Relaxed structures from a DFT study of Mn on Al's site at the Al core of the 90° Shockley partial in AlAs (F-43m)

They can include metastable forms and reference structures, such as a clean host or a free molecule. Learned potentials proposed many of the starting structures, and made any amorphous part.

The defect in the dipole's cell (Al287As288Mn, charge +3, net moment 5 μB), relaxed in r2SCAN:
576
Lattice="19.6482 -19.728 0.0167 22.0094 19.728 -0.0284 0 0 16.0645" pbc="T T T"
As 20.452 -16.852 0.013
As 15.686 -13.571 0.014
As 22.636 -13.547 0.011
Al 18.009 -12.74 0.013
Al 24.915 -12.676 0.006
As 10.992 -10.289 0.023
As 17.981 -10.277 0.008
As 24.899 -10.232 0.003
Al 13.328 -9.457 0.006
Al 20.301 -9.45 0.006
As 27.232 -6.976 0.001
Al 22.659 -6.153 -0.001
Al 29.545 -6.199 0.02
Al 8.673 -6.1 0.013
As 29.613 -3.735 0.014
As 8.662 -3.597 0.004
Al 3.855 -2.87 0.012
As 18.5 -0.435 0
Al 1.138 0.425 0.017
As 35.483 2.823 0.01
As 21.155 2.872 -0.01
Al 16.556 3.681 -0.01
Al 23.497 3.717 -0.01
Al 37.81 3.697 -0.011
As 16.69 6.135 0
As 30.645 6.107 0.038
As 23.621 6.176 -0.004
Al 32.987 6.949 0.004
Al 19.003 6.969 -0.004
Al 25.958 6.993 0.003
As 12.161 9.445 -0.008
As 19.052 9.427 0.003
As 26.011 9.464 0
Al 14.466 10.231 0.028
Al 21.359 10.27 -0.005
Al 28.344 10.29 0.013
As 21.338 12.734 -0.009
As 28.351 12.775 -0.006
Al 16.736 13.485 -0.004
Al 23.648 13.562 -0.012
As 23.551 16.027 -0.022
Al 18.908 16.827 -0.022
As 3.502 -0.416 0.075
Al 30.628 3.625 0.097
As 14.443 12.673 0.074
Al 31.934 -3.015 0.23
As 32.492 -0.608 0.745
As 34.796 -0.62 1.749
As 12.257 -3.635 1.93
As 28.843 -0.468 1.935
As 14.919 -0.402 1.923
Al 24.342 0.433 1.927
As 16.996 -16.851 2.016
Al 19.304 -16.014 2.022
As 19.181 -13.56 2.019
As 26.069 -13.489 2.005
Al 14.48 -12.783 2.022
Al 21.484 -12.728 2.019
As 14.481 -10.301 2.017
As 21.454 -10.272 2.012
As 28.336 -10.234 2.003
Al 16.814 -9.465 2.017
Al 30.657 -9.498 2.009
Al 9.828 -9.435 2.032
Al 23.756 -9.434 2.013
As 30.651 -7.071 2.014
As 16.86 -6.992 2.016
As 23.79 -6.98 2.006
As 9.851 -6.937 2.022
Al 19.197 -6.17 2.009
Al 26.098 -6.167 2.005
Al 12.199 -6.12 1.98
As 19.324 -3.706 2.007
As 26.195 -3.708 1.995
As 5.101 -3.648 2.022
Al 35.166 -3.05 2.017
Al 14.653 -2.861 1.98
Al 21.663 -2.863 1.995
Al 28.505 -2.925 2.012
Al 7.451 -2.839 2.036
As 21.981 -0.411 1.974
Al 17.317 0.412 1.962
Al 39.357 0.428 1.974
Al 4.693 0.482 2.025
As 4.243 2.9 2.003
As 10.853 2.934 1.994
As 17.679 2.852 1.989
As 24.665 2.88 1.985
Al 34.201 3.572 2.02
Al 13.135 3.747 1.994
Al 20.011 3.696 1.99
Al 27.041 3.679 1.998
Al 6.484 3.806 1.983
As 27.127 6.147 2.006
As 34.15 6.067 2.003
As 13.257 6.188 2.001
As 20.145 6.153 2.001
Al 29.477 6.947 2.048
Al 15.57 6.969 2.007
Al 22.465 6.997 2.001
Al 8.709 7.066 1.971
As 15.605 9.415 2.028
As 29.512 9.436 2.021
As 22.521 9.461 2.003
Al 17.905 10.244 2.01
Al 24.843 10.291 2.004
As 17.881 12.7 2.013
As 24.838 12.763 1.997
Al 20.173 13.543 2
Al 27.164 13.595 2.001
As 20.069 16.005 1.986
Al 22.358 16.847 1.984
As 22.045 19.304 1.993
Al 32.946 -6.298 2.123
As 7.227 -0.339 2.096
Mn 10.143 0.512 2.076
As 31.762 2.779 2.152
As 32.903 -3.865 2.268
Al 31.078 0.411 2.472
As 11.599 -0.459 3.861
As 38.148 -0.428 3.921
Al 27.689 0.418 3.891
Al 35.76 0.411 3.886
As 20.467 -16.854 4.026
Al 22.752 -16.005 4.04
As 15.684 -13.579 4.025
As 22.636 -13.556 4.028
Al 18.007 -12.748 4.025
Al 24.921 -12.713 4.028
As 10.992 -10.298 4.035
As 17.984 -10.286 4.02
As 24.886 -10.269 4.021
Al 20.303 -9.456 4.019
Al 27.184 -9.463 4.016
Al 13.321 -9.443 4.021
As 13.35 -6.952 4.008
As 20.346 -6.996 4.012
As 27.187 -7.03 4.015
Al 29.506 -6.325 4.022
Al 22.66 -6.157 4.011
Al 8.685 -6.088 4.038
Al 15.701 -6.145 4.016
As 29.496 -3.909 4.004
As 36.306 -3.772 4.046
As 15.793 -3.666 4.014
As 22.783 -3.699 4.001
As 8.713 -3.571 4.046
Al 3.849 -2.873 4.022
Al 11.151 -2.875 4.001
Al 18.171 -2.871 4.006
Al 25.101 -2.87 3.999
As 3.57 -0.408 4.014
As 18.438 -0.414 3.99
As 25.379 -0.415 3.966
Al 1.197 0.429 3.997
Al 13.923 0.443 3.98
Al 20.827 0.422 3.981
As 28.197 2.84 4.027
As 14.266 2.877 3.978
As 21.151 2.87 3.992
As 35.462 2.851 4.008
As 7.563 3.076 4.038
Al 16.584 3.696 3.999
Al 23.498 3.707 3.991
Al 37.807 3.689 3.988
Al 9.836 3.914 3.954
As 16.698 6.147 4.014
As 23.623 6.169 4.003
As 9.836 6.324 4
Al 32.988 6.938 4.018
Al 12.152 7.044 4.001
Al 19.01 6.975 4.009
Al 25.959 6.99 4.009
As 19.055 9.43 4.014
As 12.156 9.472 4.014
As 26.013 9.464 4.01
Al 14.473 10.218 4.042
Al 21.36 10.272 4.011
Al 28.346 10.292 4.021
As 21.338 12.734 4.006
As 28.36 12.783 4.01
Al 16.738 13.5 4.029
Al 23.647 13.562 4.003
As 23.549 16.027 3.99
Al 18.906 16.847 3.984
Al 30.614 3.618 4.149
As 30.64 6.1 4.08
As 14.462 12.65 4.088
Al 8.022 0.709 4.191
Al 31.709 -3.038 4.269
As 31.185 -0.621 4.802
Al 10.606 0.654 5.706
As 28.868 -0.613 5.773
As 34.823 -0.484 5.925
Al 39.342 0.417 5.933
As 16.977 -16.861 6.024
Al 19.293 -16.028 6.033
As 19.172 -13.571 6.034
Al 14.516 -12.746 6.034
Al 21.478 -12.738 6.037
As 14.498 -10.277 6.025
As 21.446 -10.281 6.03
As 28.334 -10.227 6.033
Al 16.828 -9.455 6.025
Al 30.653 -9.481 6.043
Al 9.828 -9.447 6.046
Al 23.748 -9.444 6.027
As 9.846 -6.952 6.046
As 16.872 -6.988 6.012
As 23.776 -6.993 6.023
Al 19.205 -6.166 6.016
Al 26.084 -6.195 6.024
Al 12.197 -6.138 6.038
As 5.047 -3.694 6.033
As 19.332 -3.703 6.002
As 26.157 -3.747 6.017
Al 28.47 -3.032 6.001
Al 7.37 -2.864 6.031
Al 21.669 -2.862 6.006
Al 35.144 -2.946 6.035
Al 14.655 -2.849 6.047
As 21.969 -0.41 5.985
Al 17.337 0.418 6.024
Al 24.308 0.444 5.983
As 4.23 2.884 6.039
As 17.7 2.86 6.006
As 24.644 2.888 6.006
As 10.92 3.032 5.966
Al 20.031 3.698 6.005
Al 27.009 3.699 6.011
Al 13.236 3.78 5.98
As 34.197 6.146 6.026
As 13.275 6.212 6.006
As 20.153 6.156 6.015
As 27.115 6.161 6.023
Al 15.59 6.988 6.026
Al 22.472 6.991 6.013
Al 8.696 7.072 6.018
As 29.505 9.445 6.036
As 22.518 9.453 6.017
Al 17.916 10.243 6.024
Al 24.838 10.275 6.018
As 17.895 12.693 6.025
As 24.819 12.743 6.012
Al 20.179 13.555 6.012
Al 27.14 13.562 6.015
As 20.072 16.019 5.995
Al 22.364 16.856 5.997
As 22.068 19.316 5.967
As 26.06 -13.492 6.055
As 30.65 -7.048 6.051
Al 32.955 -6.291 6.108
As 12.259 -3.647 6.055
As 6.965 -0.401 6.096
As 14.917 -0.378 6.077
Al 4.606 0.445 6.055
Al 34.28 3.683 6.051
Al 6.47 3.8 6.08
Al 29.463 6.965 6.064
As 15.612 9.429 6.05
As 32.923 -3.853 6.194
As 31.942 2.829 6.172
Al 32.604 0.452 6.486
As 10.321 -0.435 7.869
As 25.524 -0.405 7.937
Al 27.919 0.424 7.906
Al 35.988 0.391 7.884
As 20.449 -16.859 8.044
As 15.687 -13.575 8.044
As 22.633 -13.556 8.046
Al 18.01 -12.744 8.043
Al 24.909 -12.676 8.05
As 17.983 -10.28 8.036
As 24.897 -10.232 8.039
Al 13.329 -9.47 8.039
Al 20.301 -9.45 8.036
Al 27.2 -9.417 8.037
As 13.378 -6.994 8.023
As 20.343 -6.987 8.028
As 27.23 -6.97 8.037
Al 15.723 -6.177 8.024
Al 22.66 -6.15 8.028
As 36.302 -3.793 8.023
As 15.851 -3.71 8.01
As 22.787 -3.686 8.018
As 29.613 -3.734 8.047
Al 10.888 -2.881 7.98
Al 18.212 -2.882 8.016
Al 25.11 -2.852 8.016
As 18.53 -0.432 7.985
As 38.304 -0.436 7.974
Al 1.169 0.421 8.033
Al 20.864 0.426 7.992
As 35.484 2.821 8.041
As 7.625 2.905 8.049
As 21.164 2.875 8.014
As 28.223 2.861 7.999
As 14.337 3.034 8.023
Al 23.502 3.716 8.016
Al 37.812 3.693 8.019
Al 9.851 3.839 8.004
Al 16.667 3.756 8.022
As 16.733 6.194 8.034
As 23.62 6.173 8.025
As 9.846 6.262 8.009
Al 32.986 6.945 8.038
Al 12.157 7.021 8.02
Al 19.04 7.002 8.027
Al 25.955 6.984 8.034
As 12.159 9.449 8.025
As 25.999 9.449 8.031
As 19.067 9.452 8.035
Al 21.371 10.283 8.027
Al 28.328 10.263 8.045
As 21.34 12.744 8.023
As 28.313 12.736 8.031
Al 16.738 13.488 8.027
Al 23.649 13.566 8.022
As 23.546 16.029 8.01
Al 18.912 16.828 8.008
Al 22.733 -16.013 8.06
As 10.991 -10.293 8.059
Al 8.626 -6.159 8.054
Al 29.546 -6.199 8.053
As 8.551 -3.685 8.061
Al 3.846 -2.871 8.051
As 3.543 -0.412 8.082
Al 30.625 3.623 8.129
As 30.643 6.104 8.07
Al 14.466 10.234 8.06
As 14.444 12.676 8.105
Al 7.993 0.461 8.153
Al 14.076 0.637 8.166
Al 31.935 -3.015 8.262
As 32.493 -0.608 8.779
Al 11.546 0.685 9.633
As 34.799 -0.62 9.779
As 12.273 -3.63 9.925
As 16.994 -16.854 10.047
As 26.06 -13.507 10.038
As 14.484 -10.308 10.049
As 21.452 -10.272 10.044
As 28.333 -10.24 10.036
Al 16.817 -9.47 10.046
Al 30.653 -9.498 10.044
Al 23.752 -9.428 10.045
As 30.65 -7.071 10.047
As 16.867 -6.998 10.04
As 23.787 -6.974 10.037
Al 19.201 -6.169 10.038
Al 26.096 -6.161 10.039
Al 12.201 -6.125 10.001
As 19.334 -3.703 10.032
As 26.192 -3.703 10.028
Al 35.168 -3.05 10.049
Al 14.696 -2.873 9.999
Al 21.671 -2.858 10.024
Al 28.503 -2.924 10.044
As 28.838 -0.466 9.967
As 15.185 -0.44 10.037
As 21.987 -0.405 9.999
Al 17.501 0.421 10.015
Al 24.346 0.435 9.957
Al 39.369 0.427 10
As 4.229 2.87 10.043
As 17.734 2.872 10.029
As 24.666 2.882 10.019
As 10.958 3.011 10.002
Al 20.051 3.71 10.029
Al 27.041 3.679 10.031
Al 6.471 3.78 10.029
Al 13.238 3.843 10.044
As 27.127 6.147 10.039
As 34.149 6.065 10.037
As 20.164 6.165 10.035
As 13.293 6.262 10.042
Al 15.609 7.008 10.047
Al 22.478 7.001 10.036
Al 8.694 7.059 10.009
As 22.522 9.462 10.037
Al 17.919 10.262 10.045
Al 24.842 10.284 10.039
As 17.886 12.713 10.047
As 24.825 12.752 10.034
Al 20.178 13.551 10.034
Al 27.146 13.579 10.041
As 20.07 16.011 10.02
Al 22.359 16.849 10.019
As 22.063 19.308 10.015
Al 19.301 -16.018 10.054
As 19.179 -13.563 10.051
Al 14.482 -12.789 10.054
Al 21.482 -12.73 10.052
Al 9.828 -9.435 10.069
As 9.849 -6.937 10.058
As 5.061 -3.679 10.065
Al 7.38 -2.813 10.1
Al 4.683 0.434 10.104
Al 34.201 3.57 10.052
Al 29.477 6.946 10.082
As 15.619 9.444 10.063
As 29.512 9.433 10.054
Al 32.945 -6.299 10.156
As 7.073 -0.353 10.247
As 31.76 2.779 10.185
As 32.904 -3.865 10.3
Al 31.075 0.411 10.504
As 11.832 -0.429 11.788
As 38.154 -0.426 11.949
Al 27.686 0.419 11.925
Al 35.764 0.411 11.916
As 24.882 -10.265 12.049
Al 27.182 -9.463 12.046
Al 13.324 -9.444 12.049
As 13.357 -6.954 12.029
As 20.344 -6.992 12.045
As 27.186 -7.029 12.047
Al 15.711 -6.16 12.044
Al 22.658 -6.153 12.045
As 29.495 -3.909 12.036
As 15.822 -3.687 12.034
As 22.78 -3.693 12.036
Al 18.195 -2.872 12.036
Al 25.099 -2.866 12.034
Al 11.201 -2.823 11.98
As 25.374 -0.41 12.003
Al 1.177 0.425 12.047
Al 14.105 0.416 12.043
Al 20.879 0.424 12.034
As 35.462 2.85 12.04
As 14.309 2.878 12.014
As 21.167 2.875 12.041
As 7.563 3.005 12.044
Al 16.612 3.704 12.035
Al 23.509 3.712 12.032
Al 37.806 3.688 12.021
Al 9.823 3.857 12.031
As 16.716 6.155 12.05
As 23.63 6.174 12.041
As 9.847 6.282 12.004
Al 19.023 6.98 12.043
Al 25.965 6.995 12.045
Al 12.15 7.051 12.045
As 19.059 9.434 12.048
As 26.02 9.469 12.044
Al 21.363 10.272 12.046
As 21.335 12.733 12.042
As 28.372 12.794 12.042
Al 23.643 13.558 12.04
As 23.536 16.02 12.03
Al 18.906 16.848 12.019
As 20.455 -16.856 12.063
Al 22.742 -16.014 12.066
As 15.684 -13.58 12.059
As 22.631 -13.561 12.06
Al 18.007 -12.748 12.057
Al 24.914 -12.709 12.051
As 10.994 -10.297 12.07
As 17.983 -10.285 12.053
Al 20.301 -9.454 12.051
Al 29.505 -6.325 12.054
Al 8.696 -6.049 12.068
As 36.306 -3.771 12.08
As 8.735 -3.521 12.071
Al 3.831 -2.876 12.066
As 3.524 -0.417 12.084
As 18.519 -0.42 12.068
As 28.196 2.841 12.062
As 30.64 6.101 12.115
Al 32.988 6.938 12.052
As 12.153 9.477 12.05
Al 14.473 10.221 12.079
Al 28.353 10.302 12.055
As 14.461 12.652 12.123
Al 16.738 13.502 12.064
Al 30.614 3.619 12.182
Al 31.708 -3.039 12.301
Al 8.111 0.625 12.333
As 31.184 -0.621 12.834
Al 10.437 0.651 13.471
As 28.868 -0.613 13.805
As 19.331 -3.704 14.045
As 26.155 -3.746 14.05
As 12.291 -3.636 14.042
Al 28.468 -3.032 14.034
Al 21.669 -2.862 14.047
As 34.824 -0.483 13.956
Al 24.315 0.445 14.031
Al 39.33 0.417 13.972
As 24.648 2.891 14.048
As 10.938 3.003 13.995
Al 20.023 3.697 14.049
Al 27.012 3.703 14.048
Al 6.469 3.811 14.04
Al 13.219 3.774 14.004
As 13.282 6.208 14.034
Al 22.47 6.991 14.05
Al 8.706 7.056 14.024
As 24.825 12.743 14.046
Al 20.176 13.552 14.048
Al 27.147 13.569 14.046
As 20.067 16.015 14.031
Al 22.357 16.854 14.035
As 22.047 19.313 14.013
As 16.973 -16.861 14.061
Al 19.287 -16.026 14.067
As 19.17 -13.568 14.068
As 26.06 -13.483 14.071
Al 14.516 -12.743 14.067
Al 21.476 -12.735 14.066
As 14.497 -10.272 14.058
As 21.445 -10.279 14.062
As 28.337 -10.238 14.055
Al 16.828 -9.454 14.059
Al 30.652 -9.48 14.079
Al 9.831 -9.432 14.078
Al 23.746 -9.443 14.058
As 16.87 -6.988 14.051
As 23.775 -6.992 14.055
As 30.649 -7.047 14.084
As 9.859 -6.932 14.069
Al 32.954 -6.29 14.142
Al 19.204 -6.166 14.053
Al 26.083 -6.195 14.056
Al 12.209 -6.122 14.053
As 5.062 -3.693 14.063
Al 14.683 -2.864 14.056
Al 35.143 -2.946 14.068
Al 7.385 -2.836 14.076
As 14.99 -0.411 14.137
As 21.979 -0.41 14.051
Al 4.565 0.439 14.127
Al 17.37 0.415 14.082
As 4.23 2.885 14.065
As 17.691 2.858 14.055
Al 34.28 3.684 14.083
As 34.199 6.147 14.058
As 20.15 6.154 14.053
As 27.119 6.166 14.059
Al 15.588 6.985 14.057
Al 29.466 6.973 14.099
As 15.613 9.426 14.084
As 22.519 9.453 14.052
As 29.51 9.455 14.07
Al 17.915 10.241 14.058
Al 24.841 10.277 14.052
As 17.893 12.69 14.06
As 32.922 -3.852 14.227
As 6.885 -0.414 14.193
As 31.943 2.829 14.205
Al 32.604 0.452 14.516
As 11.028 -0.267 15.811
Al 27.924 0.423 15.941
Al 35.983 0.392 15.918
Al 11.029 -2.76 15.995
As 25.53 -0.408 15.978
As 38.295 -0.437 16.012
Al 20.842 0.423 16.049
Al 13.667 0.49 16.028
Al 8.083 0.592 16.039
As 14.213 2.893 16.045
As 28.227 2.861 16.033
As 7.622 2.984 16.037
Al 9.881 3.85 16.034
As 9.849 6.273 16.028
Al 12.159 7.015 16.047
Al 22.736 -16.001 16.074
Al 27.205 -9.424 16.061
As 13.372 -6.979 16.054
As 20.342 -6.988 16.065
Al 15.719 -6.17 16.064
As 36.298 -3.796 16.057
As 15.836 -3.706 16.059
As 22.787 -3.69 16.056
Al 18.196 -2.886 16.057
Al 25.11 -2.855 16.051
